When F on Sb's site in Al4Sb3As (space group P-43m) (an ordered alloy) is calculated with r2SCAN+rVV10 with HSE06 band edges (remark: such peaks were too low in GaN), the PL band maximum ħω_max for radiative capture of a CBM electron in charge state +2 is 0.56 eV.
When the Si vacancy (V_Si) near the SiO<sub>2</sub>/4H-SiC(11-20) interface (2.3 Å into the 4H-SiC from interface 1, at a site bonded to 4 C, Fermi level at the VBM of 4H-SiC, against Si) is calculated with HSE06 (remark: one site in one model; the defect moves or rebonds away from this site; its rebonding leaves an atom further out short of a bond; not checked against measurements), the E<sub>f</sub> (q = +2) is 3.71 eV and the E<sub>f</sub> (q = +1) is 4.81 eV.
When an O atom (bonded to 1 In and 2 Ga; 2.86 Å from the defect) at an O vacancy with one H 2.3 Å away (charge -1; as H on metal; the missing O was bonded to 1 In and 2 Ga; the metals nearest to the vacant site are Ga at 1.5 Å, Zn at 1.6 Å, Zn at 2.3 Å, Ga at 2.5 Å and Ga at 3.0 Å) in InGaZnO<sub>4</sub> in the amorphous phase is calculated with HSE06 on r2SCAN geometries (remark: such values missed their lab check; a learned potential made the glass; metals trap two of the electrons, and in HSE06 such forms are almost never as stable as charge +1), the ¹⁷O quadrupole coupling C_Q (eQV_zz/h) is 6.23 MHz.
We ran rev-vdW-DF2 on CH2CH2I adsorbed on Rh(111) precovered with 9.9 F per nm² (1.01 nm² cell) (remark: this method missed its lab check on clean surfaces) and found that its formation energy taking CH<sub>4</sub>(g), HI(g) and H<sub>2</sub>(g) as reference states is 0.39 eV.
We ran LAK on r2SCAN geometries on a Zn atom (bonded to 4 O; to 5 O without the defect; 3.70 Å from the defect) at an O vacancy holding two H (charge +2; as one H on metal and a hydroxyl; the missing O was bonded to 4 In; nearest metals In at 2.1 Å, In at 2.3 Å, In at 2.3 Å, In at 2.7 Å and Zn at 3.7 Å) in amorphous oxide of In and Zn in the atomic ratio 2:1 (remark: such values missed their lab check; a learned potential made the glass) and found that its QCC C_Q for Zn-67 is 34.0 MHz.
When an ordered monolayer of the thiol C2H6S (R-SH → RS* + ½ H2, R = ethyl) on bare Ir(111) substrate (molecular coverage 3.93 nm⁻², 1 per periodic cell) is calculated with BEEF-vdW on rev-vdW-DF2 geometries (remark: this kind of calculation missed its lab check; such changes were mostly too negative), the work function shift ΔΦ on coating is -1.82 eV.
We ran TASK on r2SCAN+rVV10 geometries on a slab of Pca2_1 Hf<sub>0.5</sub>Zr<sub>0.5</sub>O<sub>2</sub>(111) in contact on both sides with the (111) surface of short-circuited iridium electrodes (6 cation planes thick, ordered alloy, fcc Ir strained to fit the film, abrupt single-domain model, polarization counted from cubic fluorite, with 1/2 O added and 1/2 H added for each outermost cation at its top interface, at the bottom electrode) (remark: the same calculation in r2SCAN+rVV10 missed its lab check; includes any change in the interface's bonding) and found that its change in electron barrier height on polarisation reversal (pointing away from the electrode minus towards it) is -0.08 eV.
When the gas-phase dissociative ionization e⁻ + ScCl2(OSiMe3) → ScCl(OSiMe3)⁺ (rearranged) + Cl + 2 e⁻ is calculated with PBE0-D3(BJ)//ωB97X-D3(BJ) (remark: not checked against measurements), the thermodynamic threshold energy at 0 K is 11.22 eV.
We ran CCSD(T)//ωB97X-D3(BJ) on the gas-phase ion-pair formation e⁻ + InBr3(NHMe2) → InBr2(NHMe2)⁺ + Br⁻ + e⁻ (remark: not checked against measurements) and found that its thermodynamic threshold energy at 0 K is 6.87 eV.
When a fluorine substitutional on oxygen next to a titanium substitutional on gallium in monoclinic Ga<sub>2</sub>O<sub>3</sub> (charge +1, spin 1/2, on the O site with 3 Ga at a mean 1.91 Å and the Ga site with 6 O at a mean 2.00 Å, about C1 symmetry, nucleus: Ti with 5 O at 1.95 to 2.14 Å and 1 F at 2.14 Å, part of the defect and with the most spin) is calculated with r2SCAN on HSE06 geometries (remark: transition-metal guests' couplings missed their lab check; the orbital term is left out, and may be large; in a test radical the isotropic part was over 25% off the all-electron value), the A<sub>dip</sub>(⁴⁷Ti) (A∥ = A<sub>iso</sub> + 2A_dip) is 16.5 MHz.
We ran HSE06 on Y on Hf's site next to interstitial Li in monoclinic HfO2 (space group P21/c) (charge -1, spin 1/2, about C1 symmetry, nucleus: Li with 5 O at 1.84 to 2.12 Å and 2 Hf at 2.44 to 2.59 Å, part of the defect, 2.44 Å from the atom with the most spin) (remark: this charge is never the stable one) and found that its isotropic hyperfine constant a(⁷Li) is -0.23 MHz, its anisotropic ⁷Li hyperfine constant b (A∥ = a + 2b) is 0.71 MHz, its quadrupole coupling constant χ(⁷Li) is -0.31 MHz, its asymmetry of the EFG tensor is 0.52, its ∫(ρ↑ − ρ↓) dV over the atom's Voronoi cell is 0.008 electrons and its p-orbital spin population in the atom's PAW sphere is 0.001 electrons.
We ran PBEsol on a random distribution of As on the Ru sublattice of Ru (space group P6<sub>3</sub>/mmc) (c = 12.0/100 per lattice site) and found that its typical As–As NN distance is 2.93 Å, its typical distance d(As–Ru) to the closest Ru atom is 2.53 Å and its typical Ru–Ru NN distance is 2.60 Å.
When the reaction O-AlMe2* + H2O2 → O-AlMe(OMe)* + H2O (oxidant's insertion; following O-H* + AlMe3 → O-AlMe2* + CH4; the grafted Al is bonded to one O and one OH of the surface) on α-cristobalite SiO<sub>2</sub>(101) surface with 4.9 single silanol groups/nm² (lateral cell size 1.63 nm²) is calculated with HSE06-D3(BJ)//r2SCAN+rVV10 with a CCSD(T) cluster correction (remark: not checked against measurements; a lower path may exist), the overall barrier E<sub>b</sub> (biggest climb from any state to a downstream state, up to and including desorption) is 1.17 eV.
We ran HSE06 ΔSCF on r2SCAN+rVV10 geometries on a surface Si atom (bonded to 3 Si, and to F of the adsorbate; 5.4 Å below the adsorbate-free surface's top heavy atom) beside reacted F2 (split into 2 × F (on Si)) on Si(111), with one Cl on each top Si atom (coverage 0.87 per nm²) (remark: other products may be lower) and found that its BE(Si 2p3/2) relative to E<sub>vac</sub> of the surface prior to adsorption (single-line experimental calibration) is 106.39 eV and its Si 2p3/2 core-level shift with respect to the substrate line is 1.16 eV.
We ran HSE06 on r2SCAN+rVV10 geometries on bilayer In<sub>2</sub>S<sub>3</sub> in the α-In<sub>2</sub>Se<sub>3</sub> structure with oppositely polarized layers (octahedral sides inward, AbBcA BaCcB stacking) (4 GPa out-of-plane compression, bottom-to-top site notation, anions capitalized) (remark: not checked against measurements; a layer's own planes slip at some shifts, so it may keep its form only by symmetry) and found that its average electrostatic potential at the top-layer atoms relative to the bottom-layer atoms is -9.1 mV.
We ran r2SCAN+rVV10//rev-vdW-DF2 on SiCl<sub>3</sub>F* scission to SiCl<sub>2</sub>F* + Cl* on Si-terminated ZrSi<sub>2</sub> (021) (axis convention c < a < b) (remark: the same calculation in rev-vdW-DF2 missed its lab check; DFT didn't follow the whole path) and found that its forward activation barrier from the adsorbed reactant is 0.29 eV and its apparent activation barrier, referenced to the gas-phase reactant is -0.07 eV.